Calculated properties

Within optB88-vdW//r2SCAN+rVV10, the reaction O-H* + AlMe3 → O-AlMe2* + CH4 (AlMe3 = trimethylaluminium) at a full inhibitor layer of (dimethylamino)trimethylsilane (bound by SiMe3(NMe2) + H* → SiC3H9* + C2H7N; 2.8 per nm²), less one molecule per cell, on amorphous SiO2 with 4.1 OH/nm² (slab cell with a surface area of 1.45 nm²) (remark: not checked against measurements; one patch of a glass that a learned potential made; the slab has a lower form) is found to have a transition-state energy (relative to the separated reactants) of -0.33 eV, an activation barrier (from the adsorbed state) of 0.66 eV, a shift of the transition-state energy by the inhibitor (inhibited less uninhibited surface, each at its best site) of 0.60 eV, a reaction energy (from the separated reactants to the adsorbed products) of -2.70 eV and a reaction energy (from the separated reactants to the separated products) of -2.42 eV.